Q: What does r²SCAN+U+rVV10 shifted to the HSE06 gap give for MnSeO<sub>4</sub>·5H<sub>2</sub>O (No. 2)?
A: The refractive index (589 nm, 37° from c) is 1.58, the refractive index n at 52° from [010] (λ = 589 nm) is 1.59 and the n (λ = 589 nm, E at 52° to a) is 1.60.

Task: estimate the r2SCAN result for In<sub>3</sub>GaSn<sub>4</sub> (No. 123).
Answer: nearest-neighbour bond length d(Ga–Sn) 3.06 angstrom and nearest-neighbour bond length d(In–Sn) 3.29 angstrom

Task: estimate the r²SCAN+rVV10 result for Rb<sub>2</sub>K<sub>2</sub>BeAs<sub>2</sub> (No. 166).
Answer: conduction-band effective mass 0.29 m0

Task: estimate the r2SCAN result for NiPtP (No. 31).
Answer: number of electrons in occupied 3d states per Ni atom 8.8, centre of gravity of the occupied Ni 3d states with respect to the Fermi energy -2.61 eV, number of electrons in occupied 5d states per Pt atom 8.8, centre of gravity of the occupied Pt 5d states with respect to the Fermi energy -4.16 eV, number of electrons in occupied 3p states per P atom 3.7 and centre of gravity of the occupied P 3p states with respect to the Fermi energy -5.94 eV

Q: What does r2SCAN give for TiFeGa5 (P4/mmm)?
A: The average volume per atom is 15.2 Å³/atom.

Q: What does r2SCAN give for Ni<sub>3</sub>Pd<sub>5</sub> (No. 123)?
A: The real part of the relative permittivity at 633 nm is -16 and the imaginary dielectric function ε<sub>2</sub>(633 nm) is 18.

Q: What does r²SCAN+rVV10 give for Cs5PtAs2 (P63/mmc)?
A: The plasma energy ħω_p is 0.88 eV, the rms band velocity at the Fermi level is 1.43 ×10⁵ m/s, the ρ·λ is 102 ×10⁻¹⁶ Ω m², the minimum plasma frequency is 0.60 eV, the largest intraband plasma frequency is 1.28 eV and the figure of merit ρλ along the optimal transport axis is 55.2 ×10⁻¹⁶ Ω m².

Q: What does r2SCAN give for Ca<sub>2</sub>AuGe<sub>3</sub> (No. 69)?
A: The ρλ along the worst axis is 104 ×10⁻¹⁶ Ω m².

Q: What does r2SCAN give for Pt<sub>2</sub>Zn<sub>13</sub> (No. 2)?
A: The bandgap calculated with spin–orbit coupling (SOC) is 0.00 eV.

Q: What does r2SCAN give for CaYNi (No. 63)?
A: The shortest Ni–Ni bond length is 2.47 angstrom, the nearest-neighbour bond length d(Y–Ni) is 2.84 angstrom and the nearest-neighbour bond length d(Ca–Ni) is 3.28 angstrom.

Q: What does r2SCAN give for Sr<sub>2</sub>BiRuO<sub>6</sub> (No. 12)?
A: The nearest-neighbour bond length d(Ru–O) is 1.96 angstrom, the nearest-neighbour bond length d(Bi–O) is 2.30 angstrom and the nearest-neighbour bond length d(Sr–O) is 2.51 angstrom.

Q: What does r²SCAN+rVV10 give for TlMgAlCl<sub>6</sub> (No. 149)?
A: The average volume per atom is 26.6 Å³/atom.

Q: What does r2SCAN give for Nb<sub>2</sub>CrRh (No. 123)?
A: The Nb 4d partial density of states at the Fermi level per eV per Nb atom is 0.74, the Cr 3d partial density of states at the Fermi level per eV per Cr atom is 0.43 and the Rh 4d partial density of states at the Fermi level per eV per Rh atom is 0.76.

Q: What does r²SCAN+U give for CoGaF<sub>5</sub> (No. 15) (remark: elastically unstable)?
A: The theoretical density is 4.39 g/cm3.

Task: estimate the r2SCAN result for Ta4GaC3 (P63/mmc).
Answer: density of states at the Fermi energy 0.30 per eV per atom

Task: estimate the r²SCAN+rVV10 shifted to the HSE06 gap result for BiSbTe<sub>3</sub> (No. 10).
Answer: RI (long-wavelength limit) 5.47, high-frequency dielectric constant ε<sub>∞</sub> 30.0, refractive index at 589 nm 6.49, long-wavelength birefringence 0.380, birefringence at 589 nm 1.883 and photon energy hν at the 1 per micron onset of direct absorption 0.85 eV

Task: estimate the r²SCAN+U result for BaFe4Sb2O12 (I4/m).
Answer: mean Bader charge on barium atoms 1.70 e, mean Bader charge on iron atoms 1.94 e, mean Bader charge on antimony atoms 3.06 e and mean Bader charge on oxygen atoms -1.30 e

Task: estimate the r2SCAN result for YNiGa<sub>2</sub> (No. 63).
Answer: mean Bader charge on yttrium atoms 1.63 e, mean Bader charge on nickel atoms -0.88 e and mean Bader charge on gallium atoms -0.38 e

Task: estimate the r2SCAN result for cubic double perovskite Sr<sub>2</sub>MgTeO<sub>6</sub>.
Answer: average volume per atom 12.4 Å³/atom

Q: What does r2SCAN give for HfZrAuC (No. 160)?
A: The R at λ = 450 nm is 43 %, the R at λ = 550 nm is 43 %, the R at λ = 633 nm is 51 % and the R at λ = 650 nm is 53 %.

Q: What does r²SCAN+rVV10 give for PdC<sub>10</sub>N<sub>2</sub>H<sub>10</sub>Cl<sub>2</sub> (No. 2)?
A: The distance to the convex hull is 235 meV per atom, the cohesive energy of the solid is 4.81 eV per atom and the theoretical density is 2.05 g/cm3.

Task: estimate the r2SCAN result for La<sub>2</sub>YRh<sub>4</sub>Sn<sub>3</sub> (No. 115).
Answer: mean Bader basin volume V<sub>Bader</sub> of La 23.2 Å3, mean Bader basin volume V<sub>Bader</sub> of Y 15.7 Å3, mean Bader basin volume V<sub>Bader</sub> of Rh 23.8 Å3 and mean Bader basin volume V<sub>Bader</sub> of Sn 22.4 Å3

Task: estimate the r2SCAN result for CoBe (Pm-3m).
Answer: wavelength of the dip in reflectivity 670 nm and R at the reflectance dip 50 %

Task: estimate the r2SCAN result for HfTi<sub>2</sub>Fe<sub>9</sub> (No. 166).
Answer: C<sub>11</sub> 292 GPa, C<sub>12</sub> 97.5 GPa, C<sub>13</sub> 83.9 GPa, C<sub>33</sub> 309 GPa, C<sub>44</sub> 83.1 GPa and C<sub>14</sub> 11.3 GPa

Q: What does r2SCAN give for Sc<sub>2</sub>Ta<sub>3</sub>Ge<sub>4</sub> (No. 14)?
A: The ΔE<sub>f</sub> is -0.69 eV per atom.

Q: What does r2SCAN give for Na<sub>4</sub>Li<sub>2</sub>SnO<sub>5</sub> (No. 107)?
A: The distance to the convex hull is 25 meV per atom, the cohesive energy of the solid is 3.85 eV per atom, the theoretical density is 3.68 g/cm3 and the formation enthalpy with spin-orbit coupling is -1.770 eV per atom.

Task: estimate the r2SCAN result for Sc<sub>2</sub>PdCu<sub>2</sub> (No. 127).
Answer: ρλ along the worst axis 12.4 ×10⁻¹⁶ Ω m²

Q: What does r²SCAN shifted to the HSE06 gap give for Rb<sub>3</sub>Cu<sub>2</sub>MgCl<sub>9</sub> (No. 164)?
A: The RI (long-wavelength limit) is 2.75, the high-frequency dielectric constant ε<sub>∞</sub> is 7.54, the refractive index at 589 nm is 0.83, the long-wavelength birefringence is 0.607, the birefringence at 589 nm is 1.277 and the photon energy hν at the 1 per micron onset of direct absorption is 1.10 eV.

Q: What does r²SCAN+rVV10 give for BaCaTe<sub>2</sub> (No. 194)?
A: The number of electrons in occupied 5p states per Ba atom is 6.0, the centroid of the occupied Ba 5p PDOS (E<sub>VBM</sub> = 0) is -13.07 eV, the number of electrons in occupied 5s states per Te atom is 1.9, the centroid of the occupied Te 5s PDOS (E<sub>VBM</sub> = 0) is -9.88 eV, the number of electrons in occupied 5p states per Te atom is 5.4 and the centroid of the occupied Te 5p PDOS (E<sub>VBM</sub> = 0) is -1.52 eV.

Q: What does r²SCAN+U+rVV10 give for Ni(NH<sub>3</sub>)<sub>2</sub>Cl<sub>2</sub> (diamminedichloronickel(II)) (No. 12)?
A: The dE_g/dP is -31.0 meV/GPa, the calculated slope of E<sub>g</sub> versus the natural logarithm of volume is 0.82 eV, the calculated change in the smallest direct energy gap per unit volumetric strain is 0.79 eV, the volume dependence of the magnetic moment, ∂ln m/∂ln V is 0.02 and the incompressibility K is 26.3 GPa.

Task: estimate the r²SCAN+rVV10 result for Tl<sub>2</sub>NbO<sub>3</sub>F (No. 107).
Answer: conduction-band density-of-states effective mass 1.5 m0, effective density of states in the conduction band at 300 K 4.7e+19 cm⁻³, E<sub>CB2</sub> − E<sub>CB1</sub> 1.29 eV, effective mass of holes 1.0 m0, valence-band density-of-states effective mass 4.0 m0 and valence-band effective DOS at 300 K 2e+20 cm⁻³

Q: What does HSE06 give for C<sub>14</sub>H<sub>8</sub>Cl<sub>2</sub>N<sub>2</sub>O<sub>4</sub> (No. 2)?
A: The calculated band gap E<sub>g</sub> is 2.20 eV.